With r²SCAN+D4, we obtain for bismuth telluride iodide (BiTeI) (Pnma, #62) a net magnetization of 0.0 μB per atom.
With r2SCAN, we obtain for CoTl8O (R-3m, #166) a net magnetization of 0.0 μB per atom.
Calculations on NbW2O3 (P4/mmm, #123) with r2SCAN yield a net magnetization of 0.1 μB per atom.
With r²SCAN+rVV10, we obtain for Pb6Al2Ge6O21 (P321) a net magnetization of 0.0 μB per atom.
With r²SCANh, we obtain for Ba2ZrTiO6 (P4/mmm, #123) a net magnetization of 0.0 μB per atom.
With r2SCAN, we obtain for FeRhSi (Pnma, #62) a net magnetization of 0.0 μB per atom.
With r2SCAN, we obtain for BaThAt6 (P-31c, #163) a net magnetization of 0.0 μB per atom.
With r2SCAN, we obtain for LiNi2CuB2 (P62) a net magnetization of 0.0 μB per atom.
Calculations on Cs2Sc2SnS6 (P-31m) with PBE yield a net magnetization of 0.0 μB per atom.
Calculations on CuTcO4 (I-4, #82) with r2SCAN yield a net magnetization of 0.0 μB per atom.
Calculations on cupric chloride (CuCl2) (C2/c, #15) with r²SCAN+rVV10 yield a net magnetization of 0.0 μB per atom.
With r2SCAN, we obtain for BaBiTa2N5 (Amm2) a net magnetization of 0.0 μB per atom.
Calculations on Sr2LaTaO6 (P21/c, #14) with r2SCAN yield a net magnetization of 0.0 μB per atom.
With r2SCAN, we obtain for ThPtP (I41md, #109) a net magnetization of 0.0 μB per atom.
With r²SCAN+rVV10, we obtain for CsHg2I5 (R32, #155) a net magnetization of 0.0 μB per atom.
With r2SCAN, we obtain for NbWReC (P4/nmm, #129) a net magnetization of 0.0 μB per atom.
With r2SCAN, we obtain for CoNi3N (Pm-3m, #221) a net magnetization of 0.6 μB per atom.
With r2SCAN, we obtain for InAlP2 (Pmc21, #26) a net magnetization of 0.0 μB per atom.
Calculations on SrMgPd (Pnma, #62) with PBE yield a net magnetization of 0.0 μB per atom.
Calculations on EuHfO3 (I4/mcm) with r2SCAN yield a net magnetization of 1.4 μB per atom.
With r²SCAN+rVV10, we obtain for potassium tetrafluoroargentate(III) (KAgF4) (I4/mcm, #140) a net magnetization of 0.0 μB per atom.
Calculations on PtSnI6 (P42/mcm, #132) with r²SCAN+rVV10 yield a net magnetization of 0.0 μB per atom.
Calculations on Ce2B7C (Pmc21, #26) with PBE yield a net magnetization of 0.0 μB per atom.
Calculations on tin diiodide (SnI2) (C2/m, #12) with r²SCAN+rVV10 yield a net magnetization of 0.0 μB per atom.